Simulation summary

Hf at the coincidence interface of Ru(0001) with β-Si3N4(0001), most stable site, one solute atom per 1.58 nm², matched at 25:3 surface cells, rotated by 30°, Si3N4 strained by 2.6% and 2.6% by r²SCAN (remark: an idealized interface, with no sites tried inside the Si3N4) -> shortest Hf-N distance from the solute 2.21 Å, shortest Hf-Ru distance from the solute 2.61 Å, shortest Hf-Si distance from the solute 2.74 Å, Bader charge of the Hf solute 2.03 e, Voronoi volume of the Hf solute 14.0 Å³